Simulation summary

Sc2CoPt3Si4 [P-4m2] by DFT-r2SCAN -> total magnetic moment per atom 0.00 μ_B/atom
KNi(CO3)2 [R-3] by r2SCAN+U -> plasma energy 1.37 eV, Fermi velocity v$_F$ (rms) 2.16 ×10⁵ m/s, product of resistivity and mean free path 56.5 ×10⁻¹⁶ Ω m², minimum plasma frequency 0.10 eV, plasma frequency along the direction where it is highest 1.68 eV, resistivity–mean free path product along the best axis 37.8 ×10⁻¹⁶ Ω m²